| Compound | System | Theory | Remark | Result |
|---|---|---|---|---|
| porous OSG (SiCOH) network of composition Si₂₇C₁₈O₄₅H₅₄ with three Si atoms for every two methyl groups | one CO2 molecule | PBE0-D3(BJ) on r2SCAN+rVV10 geometries | not checked against measurements; the glass is a bond-switching model | insertion energy at the most favorable site (from the gas phase, negative when bound, median across 5 cells) -0.35 eV |
| gaseous IrCp(NMe3) | name: (cyclopentadienyl)(trimethylamine)iridium | PBE0-D3(BJ)//ωB97X-D3(BJ) | not checked against measurements; an electronic state is unsure | vertical IP 5.55 eV |
| Si(100)-(2×1) passivated with one F per dimer atom (two per dimer) | etch step (*Si)2(*SiF)Si• + SF6(g) → (*Si)2(*SiF)SiF + SF5(g) (the dangling bond taking F from SF6), 1.18 nm² cell | r2SCAN+rVV10 | - | new Si–F bond length in the product 1.60 Å |
| amorphous InGaZnO4 of low density (5.24 g/cm³) | O atom (bonded to 2 In and 1 Ga; 3.69 Å from the defect) at an O vacancy holding one H (charge -1; as H on metal; the missing O was bonded to 2 Ga and 1 Zn; nearest metals Ga at 1.4 Å, Ga at 1.4 Å, Zn at 1.9 Å, Ga at 3.8 Å and In at 3.8 Å) | HSE06 on r2SCAN geometries | such values missed their lab check; a learned potential made the glass; metals trap two of the electrons, and in HSE06 such forms are almost never as stable as charge +1 | ¹⁷O quadrupole coupling constant (C_Q) 5.52 MHz |